First-principles data

GFN1-xTB (tight binding) run on B2NP in P-4m2, +2% biaxial strain parallel to (001), zero out-of-plane strain finished: energy difference ΔE with respect to the unstrained lattice = 11.84 meV per atom, mean biaxial stress (tension positive) = 10.23 GPa
PET-OMat-S+D3(BJ) (machine-learned potential) run on AgAs4Ba4Li3 in Imm2 finished: G_VRH = 30.59 GPa, aggregate Young's modulus Y (VRH) = 73.89 GPa, Poisson's ratio (Voigt–Reuss–Hill average) = 0.208, isotropic aggregate VP = 4.037 km s⁻¹, S-wave velocity of the polycrystalline material = 2.452 km s⁻¹, Debye temperature from elastic constants = 270.2 K
v2-sregTM run on Ag2I4Te in I4/m, under biaxial strain of -0.8% in the (100) plane finished: computed Eg^dir = 1.747 eV
PET-OMat-S (machine-learned potential) run on AgGe2Mg4Pt in P-6m2 finished: elastic tensor component C44 = 28.66 GPa, Poisson's ratio (Voigt–Reuss–Hill average) = 0.325, isotropic aggregate VP = 4.210 km s⁻¹, S-wave velocity of the polycrystalline material = 2.146 km s⁻¹, Debye temperature from elastic constants = 268.4 K
MACE-MPA-0 (machine-learned potential) run on Mg3S2Se2Te2Zn3 in C2 finished: bulk modulus B = 47 GPa
HSE06 run on CsKTlTaSe4 in I222 finished: formation enthalpy = -1.07 eV/atom
HSE06 run on Cl6HgNa2Sn in R3 finished: volume = 27.1 Å^3/atom
HSE06 run on CdSeSnTe in Pm, keeping the SnZnSeTe lattice (remark: doubtful) finished: computed Eg^dir = 0.920 eV
MACE-MPA-0 (machine-learned potential) run on InAlPSb in P2221, on the lattice of InAlAsSb finished: lowest zone-centre optic mode frequency (negative when imaginary) = 55.15 cm-1
LDA run on AuCu2In2 in P3m1 finished: formation enthalpy = -0.04 eV/atom
HSE06 run on ZnSbInS4 in Imma finished: computed Eg^dir = 2.234 eV
r2SCAN+D3(BJ) run on PtS4Se2Sn3Te2 in P1 finished: computed E_gap = 0.88 eV
rVV10 run on BiIn2SbTe6 in Pm, under biaxial strain of +1.5% in the (001) plane finished: lowest zone-centre optic mode frequency (negative when imaginary) = 22.37 cm-1
PBEsol run on B5AlN4As2 in P3m1 finished: formation enthalpy = -0.29 eV/atom
r2SCAN+SOC run on MoSe4Zr in C2/m finished: D(E) averaged from about 0.2 eV below to about 0.2 eV above EF = 0.296 states/eV per atom, largest on-site spin moment = 1.835 μB, maximum absolute local orbital moment = 0.040 μB
GFN1-xTB (tight binding) run on Al4AsP2Sb in P3m1 finished: lowest zone-centre optic mode frequency (negative when imaginary) = 21.99 cm-1